{"compound": "Cs2SeF2BrCl3", "space_group": "Fmm2, #42", "method": "HSE06", "remark": "doubtful: it includes the strain energy of another functional's geometry", "mixing energy relative to Cs2SeF2Cl4 and Cs2SeF2Br4 in the I4/mmm structure [meV/atom]": 2.101}